Calculated properties

Within r2SCAN meta-GGA, ZrNi in Pnma is found to have a mean energy for a set of vacant lattice sites of 2.14 eV.
RbNa2BiTe3 in No. 198 was studied in r²SCAN+rVV10, where its formation enthalpy equals -0.8 eV atom⁻¹.
Within HSE06 hybrid DFT, Ca4Ga6O12(O2) in No. 36 is found to have a magnetic moment per atom of 0.0 Bohr magnetons per atom.
MnCoPtSn in No. 216 was studied in r2SCAN meta-GGA, where its modulus of rigidity equals 60 GPa and its Young's modulus E equals 160 GPa.
CsAgHfTeSe2 in No. 63 was studied in HSE06 hybrid DFT, where its calculated minimum direct band gap equals 0.55 eV and its calculated Eg (with SOC) equals 0.47 eV.
Within r2SCAN meta-GGA, a (010)-oriented Ni13OsZn6Ga4 surface in No. 1 (spin-paired calculation) is found to have a surface formation energy of 1.8 J/m².
Within r2SCAN meta-GGA, NaSiBO4 in No. 9 is found to have a self-trapping energy of the hole polaron of 0.96 eV and a separation between the STH level and the top of the valence band of 2.46 eV.
La4Ir9B2 in P-3m1 was studied in r²SCAN+rVV10, where its formation enthalpy equals -0.7 eV atom⁻¹.